Computed values

Compound & Space group & Case & Functional & Result \\
\hline
Pd5HgZn2 & I4/mmm & - & r2SCAN+rVV10 & energy of formation -0.4 eV per atom \\
monoclinic As$_5$Y$_6$ & #12 & - & r2SCAN & theoretical band gap 0.0 eV \\
monoclinic CsHO$_4$SiSr & #4 & (100) surface plane & r2SCAN & surface energy 0.3 J/m² \\
ZnIn2SeS3 & P2/m & - & r2SCAN+rVV10 & density 4.70 g/cm³; energy above competing phases 15 meV/atom; cohesive energy 3.50 eV/atom \\
monoclinic Cs$_4$O$_7$V$_2$ & #12 & - & r2SCAN+U & density 4.36 g/cm³; energy above competing phases -14 meV/atom \\
K2PtAs & Cmcm & - & r2SCAN & root-mean-square Fermi velocity 4.03 10⁵ m/s; plasma frequency along a 0.49 eV; plasma frequency along b 0.89 eV; plasma frequency along c 3.55 eV \\
triclinic Ag$_6$Au$_2$Pd$_3$ & #2 & - & r2SCAN & energy of formation -0.1 eV per atom \\
tetragonal SiW & #129 & - & r2SCAN & root-mean-square Fermi velocity 5.92 10⁵ m/s; plasma frequency along a 3.44 eV; plasma frequency along b 3.44 eV; plasma frequency along c 3.40 eV \\
tetragonal O$_4$PbSi & #82 & - & r2SCAN & energy of formation -1.8 eV per atom \\
cubic CaZrF6 & Fm-3m & - & HSEsol & theoretical band gap 9.4 eV \\
orthorhombic Ba$_2$MgTe$_3$ & #62 & - & HSE06 & theoretical band gap 2.3 eV \\
orthorhombic AsCdPSn & #24 & - & HSE06 & theoretical least direct gap 0.68 eV; theoretical band gap with spin-orbit coupling 0.63 eV \\